DFT results

Calculations on a vanadium-for-Ta substitution in cubic intermetallic TaCo2 (Fd-3m) (1 out of 8) with PBEsol yield a N(E) within ~0.4 eV of E_F of 1.437 states/eV per atom, a spin polarization near E_F of -8.74 %, a cell spin magnetic moment of 5.316 μ_B and a maximum local spin moment of 0.426 μ_B.

Calculations on tetragonal zirconium platinum silicide Zr4PtSi (P4/mcc) with HSE06 yield a N(E) within ~0.4 eV of E_F of 0.737 states/eV per atom.

Calculations on Y4IrSe3 (Cmmm) with r2SCAN yield a N(E) within ~0.4 eV of E_F of 0.591 states/eV per atom.

With HSE06+D3(BJ), we obtain for triclinic WSe6ICl6 (P-1) a N(E) within ~0.4 eV of E_F of 0.284 states/eV per atom.

Calculations on LaRuNiGa2 (P4/nmm) with optB88-vdW yield a N(E) within ~0.4 eV of E_F of 0.679 states/eV per atom.

Calculations on hexagonal Sr2AgPdNi7Au (P-6m2) with PBEsol yield a N(E) within ~0.4 eV of E_F of 1.173 states/eV per atom, a spin polarization near E_F of -37.44 %, a maximum local spin moment of 0.442 μ_B and an enthalpy of mixing ΔH_mix from the P-6m2 end members Sr2AgPdAu8 and Sr2AgPdNi8 of 14.09 meV per atom.

With optB88-vdW, we obtain for Pt12HfIn7 (P3m1) (far pair) a N(E) within ~0.4 eV of E_F of 0.263 states/eV per atom.

Calculations on Sc3PdCu8 (P3m1) with PBEsol yield a N(E) within ~0.4 eV of E_F of 0.611 states/eV per atom.

Calculations on a neutral H vacancy (VH) (site 1 of 3) in trigonal neptunium hydride NpH3 (P-3m1) (48-atom supercell) with HSE06 yield a N(E) within ~0.4 eV of E_F of 0.079 states/eV per atom, a spin polarization near E_F of 59.14 %, a cell spin magnetic moment of 0.999 μ_B and a maximum local spin moment of 3.026 μ_B.

Calculations on an As-for-O substitution (AsO) in monoclinic yttrium copper oxide YCu2O4 (C2/c) (1 out of 16) with PBEsol yield a N(E) within ~0.4 eV of E_F of 0.323 states/eV per atom, a spin polarization near E_F of 8.28 %, a cell spin magnetic moment of 2.623 μ_B and a maximum local spin moment of 0.446 μ_B.

Calculations on a neutral La interstitial in La3Ru2Zn9 (C2/m) (28-atom cell) with HSE06 yield a N(E) within ~0.4 eV of E_F of 0.530 states/eV per atom.

With rMS-RPBEl, we obtain for neutral interstitial Ar (Ar_i) in monoclinic Ti8PdSi2Sb4 (C2) (30-atom supercell) a N(E) within ~0.4 eV of E_F of 0.771 states/eV per atom.